First-principles data

When GeS in R3m (-4.5% biaxial strain in the (0001) plane, other dimensions held) is calculated with GGA-PBEsol, the average nearest-neighbor distance ⟨d_NN⟩ is 2.538 angstrom. We ran DFT-LDA on HZO (HfZrO4) in P21/c (+3.38% shear strain between [001] and [010]) and found that its average nearest-neighbor distance ⟨d_NN⟩ is 2.058 angstrom, its shortest bond length from Hf to its first coordination sphere is 2.040 angstrom and its distance from hafnium to the furthest atom in its first coordination sphere is 2.091 angstrom. When WHfSi2 in P-6m2 (on the lattice of WTiSi2) is calculated with GGA-PBE, the average nearest-neighbor distance ⟨d_NN⟩ is 2.565 angstrom and the ⟨d⟩ from the Hf site to its 12 NNs is 2.832 angstrom. We ran GGA-PBEsol on ScNiBi in F-43m (on the lattice of ScNiSb) and found that its average nearest-neighbor distance ⟨d_NN⟩ is 2.614 angstrom and its ⟨d⟩ from the Bi site to its 4 NNs is 2.614 angstrom. When HfTiB2 in Pmc21 (+2% uniaxial strain along [100], other dimensions held) is calculated with GGA-PBEsol, the average nearest-neighbor distance ⟨d_NN⟩ is 2.137 angstrom, the shortest bond length from B to its first coordination sphere is 1.867 angstrom and the distance from boron to the furthest atom in its first coordination sphere is 1.867 angstrom. We ran GGA-PBEsol on WMoN2 in Pmm2 (+2.25% shear strain between [010] and [100]) and found that its average nearest-neighbor distance ⟨d_NN⟩ is 2.148 angstrom, its shortest bond length from W to its first coordination sphere is 2.142 angstrom and its distance from tungsten to the furthest atom in its first coordination sphere is 2.196 angstrom. We ran GGA-PBEsol on NiCu5Al2 in R-3m (on the lattice of AgCu5Al2) and found that its average nearest-neighbor distance ⟨d_NN⟩ is 2.534 angstrom and its ⟨d⟩ from the Ni site to its 14 NNs is 2.713 angstrom. When zincblende indium(III) arsenide in F-43m (+2% uniaxial strain along [001], other dimensions held) is calculated with GGA-PBEsol, the average nearest-neighbor distance ⟨d_NN⟩ is 2.654 angstrom, the shortest bond length from As to its first coordination sphere is 2.654 angstrom and the distance from arsenic to the furthest atom in its first coordination sphere is 2.654 angstrom. We ran GGA-PBEsol on Ti2Ta3NbN6 in P-6m2 (on the lattice of Hf2Ta3NbN6) and found that its average nearest-neighbor distance ⟨d_NN⟩ is 2.200 angstrom and its ⟨d⟩ from the Ti site to its 6 NNs is 2.196 angstrom. We ran GGA-PBE on InCuAl2O4 in P-6m2 (on the lattice of InCuGa2O4) and found that its average nearest-neighbor distance ⟨d_NN⟩ is 2.011 angstrom and its ⟨d⟩ from the Al site to its 6 NNs is 1.996 angstrom. When WS2 in P21/c (-3% uniaxial strain along [001], other dimensions held) is calculated with GGA-PBEsol, the average nearest-neighbor distance ⟨d_NN⟩ is 2.343 angstrom and the shortest bond length from S to its first coordination sphere is 2.313 angstrom. When a 2D sheet of GST124 (GeSb2Te4) (-2% biaxial strain in its plane) is calculated with GGA-PBE, the average nearest-neighbor distance ⟨d_NN⟩ is 2.961 angstrom, the distance between the outermost atomic planes is 11.33 angstrom, the shortest bond length from Ge to its first coordination sphere is 2.805 angstrom and the distance from germanium to the furthest atom in its first coordination sphere is 2.805 angstrom. When NbW3S8 in Imm2 (-3% biaxial strain in the (010) plane, other dimensions held) is calculated with r2SCAN+D3(BJ), the average nearest-neighbor distance ⟨d_NN⟩ is 2.393 angstrom, the shortest bond length from S to its first coordination sphere is 2.387 angstrom and the distance from sulfur to the furthest atom in its first coordination sphere is 2.428 angstrom. When phenacite-type germanium(IV) nitride (+3% uniaxial strain along [0001], other dimensions held) is calculated with GGA-PBEsol, the average nearest-neighbor distance ⟨d_NN⟩ is 1.858 angstrom, the shortest bond length from Ge to its first coordination sphere is 1.852 angstrom and the distance from germanium to the furthest atom in its first coordination sphere is 1.877 angstrom. We ran GGA-PBEsol on PtAg3 in Pm-3m and found that its average nearest-neighbor distance ⟨d_NN⟩ is 2.833 angstrom, its unit-cell parameter a is 4.007 angstrom and its ⟨d⟩ from the Ag site to its 12 NNs is 2.833 angstrom. When La5YO9 in P3m1 (+6.75% shear strain between [0001] and [1-100]) is calculated with GGA-PBE, the average nearest-neighbor distance ⟨d_NN⟩ is 2.386 angstrom, the shortest bond length from La to its first coordination sphere is 2.339 angstrom and the distance from lanthanum to the furthest atom in its first coordination sphere is 2.920 angstrom. We ran GGA-PBE on Nb4CNS2 in P-3m1 (+2.4% shear strain between [1-100] and [0001]) and found that its average nearest-neighbor distance ⟨d_NN⟩ is 2.291 angstrom, its shortest bond length from S to its first coordination sphere is 2.596 angstrom and its distance from sulfur to the furthest atom in its first coordination sphere is 2.665 angstrom. When antimony triselenide (Sb2Se3) in Pnma (+1.5% uniaxial strain along [010], other dimensions held) is calculated with PBE+D3(BJ), the average nearest-neighbor distance ⟨d_NN⟩ is 2.693 angstrom, the shortest bond length from Sb to its first coordination sphere is 2.638 angstrom and the distance from antimony to the furthest atom in its first coordination sphere is 3.131 angstrom. When tetragonal γ-lithium aluminum oxide (+1.6% biaxial strain in the (001) plane, other dimensions held) is calculated with GGA-PBEsol, the average nearest-neighbor distance ⟨d_NN⟩ is 1.821 angstrom, the shortest bond length from Li to its first coordination sphere is 1.970 angstrom and the distance from lithium to the furthest atom in its first coordination sphere is 2.078 angstrom. We ran rVV10 on boron nitride (BN) in P63/mmc (+3.6% biaxial strain in the (0001) plane, other dimensions held) and found that its average nearest-neighbor distance ⟨d_NN⟩ is 1.505 angstrom, its shortest bond length from B to its first coordination sphere is 1.505 angstrom and its distance from boron to the furthest atom in its first coordination sphere is 1.505 angstrom. When IrCo5 in C2/m (+1.5% uniaxial strain along [100], other dimensions held) is calculated with GGA-PBEsol, the average nearest-neighbor distance ⟨d_NN⟩ is 2.450 angstrom, the shortest bond length from Ir to its first coordination sphere is 2.537 angstrom and the distance from iridium to the furthest atom in its first coordination sphere is 2.553 angstrom. We ran GGA-PBE on a 2D sheet of TaNbTe2Se2 and found that its average nearest-neighbor distance ⟨d_NN⟩ is 2.677 angstrom, its distance between the outermost atomic planes is 3.647 angstrom, its unit-cell parameter a is 3.572 angstrom, its lattice parameter b is 6.244 angstrom and its ⟨d⟩ from the Te site to its 3 NNs is 2.824 angstrom. We ran r2SCAN+D3(BJ) on Ti3Se5Te in P3m1 (on the lattice of Hf3Se5Te) and found that its average nearest-neighbor distance ⟨d_NN⟩ is 2.620 angstrom and its ⟨d⟩ from the Ti site to its 6 NNs is 2.635 angstrom. When WMoSe2Te2 in Pm (+5.4% shear strain between [100] and [010]) is calculated with PBE+D3(BJ), the average nearest-neighbor distance ⟨d_NN⟩ is 2.605 angstrom, the shortest bond length from Mo to its first coordination sphere is 2.512 angstrom and the distance from molybdenum to the furthest atom in its first coordination sphere is 2.920 angstrom.